Simulation summary

r2SCAN (on a learned potential's structures, which DFT didn't relax again where its forces were small, with any size correction from that potential's own relaxations) run on LiCl·H2O [Pmma], ion: Li, by: vacancy, directions: 3 finished: migration barrier E_m for 3D Li diffusion by the vacancy mechanism = 0.44 eV
r2SCAN (on a learned potential's structures, which DFT didn't relax again where its forces were small, with any size correction from that potential's own relaxations) run on LiOH [P4/nmm], ion: Li, by: vacancy, directions: 3 finished: migration barrier E_m for 3D Li diffusion by the vacancy mechanism = 0.48 eV